DFT results

DFT-HSE06 gives S substituting for O (site 1 of 2) in CaCu2O4 (space group Pmna) (1 in 16) a lattice constant a of 5.303 Å, a lattice constant b of 4.382 Å, a lattice constant c of 7.897 Å, a mean distance from the doped site to its 2 nearest neighbours of 2.095 Å and a change in volume per atom of 6.593 %.
DFT-r2SCAN predicts that Ba2ScTiO6 (space group Fm-3m) has a lattice constant a of 8.170 Å.
rev-vdW-DF2 gives TaGaOBr4 (space group P1, No. 1) a lattice constant a of 3.870 Å, a lattice constant b of 6.894 Å, a lattice constant c of 7.418 Å, a density of 5.350 g/cm³, a mean distance to the nearest neighbour of 2.474 Å and a mean distance from Br to its nearest neighbour of 2.559 Å.
DFT-r2SCAN gives As_{Te} in Cu2HgGeSe2Te2 (space group C2, No. 5) (1 in 8) a lattice constant a of 12.91 Å, a lattice constant b of 5.947 Å, a lattice constant c of 5.950 Å, a mean distance from the doped site to its 4 nearest neighbours of 2.429 Å and a change in volume per atom of -1.621 %.
DFT-PBEsol gives ordered Sn0.0625Ge0.6875Si0.25 (space group P1, No. 1) a lattice constant a of 3.993 Å, a lattice constant b of 6.920 Å and a lattice constant c of 13.72 Å.
DFT-PBEsol predicts that Bi_{Ge} (site 4 of 5) in ordered Ge2.5Si1.5C3 (space group Cm, No. 8) (1 in 15) has a lattice constant a of 5.585 Å, a lattice constant b of 3.224 Å, a lattice constant c of 20.10 Å, a mean distance from the doped site to its 3 nearest neighbours of 2.243 Å and a change in volume per atom of 2.246 %.
DFT-r2SCAN predicts that Sc2Se3 (space group C2/c, No. 15) has a lattice constant a of 6.746 Å, a lattice constant b of 11.49 Å and a lattice constant c of 6.637 Å.
DFT-r2SCAN predicts that Zn_{Al} (4-fold site) in La2Pt4Al3Sn (space group P-4m2, No. 115) (6.67% Zn) has a lattice constant a of 4.428 Å, a lattice constant c of 10.34 Å, a mean distance from the doped site to its 4 nearest neighbours of 2.728 Å and a change in volume per atom of 0.153 %.
DFT-r2SCAN gives MgCuP (space group P6_3mc, No. 186) a lattice constant a of 3.955 Å, a lattice constant c of 6.578 Å, a density of 4.429 g/cm³, a mean distance to the nearest neighbour of 2.461 Å and a shortest distance between two atoms of 2.374 Å.
DFT-r2SCAN gives Cd substituting for Sn in Pd2AuSn (space group P4/mmm) (1 in 8) a lattice constant a of 4.161 Å, a lattice constant c of 3.874 Å, a mean distance from the doped site to its 12 nearest neighbours of 2.890 Å and a change in volume per atom of -0.362 %.
DFT-r2SCAN predicts that Sc4ZrPd5 (space group P4/mmm, No. 123) has a lattice constant a of 3.264 Å and a lattice constant c of 16.91 Å.
DFT-r2SCAN predicts that Cl_{S} in Y4PSe2S (space group P2/m, No. 10) (1 in 4) has a lattice constant a of 6.941 Å, a lattice constant b of 4.004 Å, a lattice constant c of 7.033 Å, a mean distance from the doped site to its 6 nearest neighbours of 2.907 Å and a change in volume per atom of 0.273 %.